DFT-r2SCAN gives neutral V_O (site 1 of 5) in Cd₅B₃O₉F in Cm, no. 8 (36-atom cell, from the pure elements) a formation energy of 4.75 eV.
DFT-HSE06 gives neutral Nbᵢ in NiNbGe₂ in P4/nmm, no. 129 (32-atom cell, from the pure elements) (remark: doubtful: it includes the strain energy of another functional's geometry) a formation energy of 5.05 eV.
DFT-PBEsol predicts that RbAlO2 in I-42d has an elastic Debye temperature of 373.4 K.
DFT-r2SCAN predicts that Cd₄FeOTe₂Se₂ in C2, no. 5 has a formation energy of -0.60 eV/atom.
HSE06+D3(BJ) predicts that a freestanding sheet of W₂Mo₃S₅Se₅ in Cm, no. 8 (2 layers) has a computed smallest direct gap of 1.846 eV.
DFT-PBEsol gives a (10-10) slab of Co₂Ni₂Cu in P-3m1, no. 164 (8.5 Å film) a density of states within about 0.2 eV of the Fermi level of 1.097 states/eV per atom, a spin polarisation near the Fermi level of -67.63 % and a largest spin moment on one atom of 1.925 μB.
SG4 predicts that a (110) slab of ordered Ta₁.₅Nb₀.₅Mo in P4/mmm, no. 123 (6.8 Å film) has a work function of 4.60 eV.
DFT-r2SCAN predicts that a (110) slab of FeSi₂ in Fm-3m, no. 225 (5.7 Å film) has a surface energy of 1.67 J/m2.